According to ωB97M-V//ωB97X-D3(BJ), gaseous CoCl2(OMe2) (name: dichloro(dimethyl ether)cobalt) has a Co 3d character of the excess-electron orbital in the fragmented anion of 68 %, a Co 4s character of the excess-electron orbital in the fragmented anion of 29 % and a root-mean-square (RMS) radius of the attached electron's orbital in the fragmented anion of 1.2 angstrom.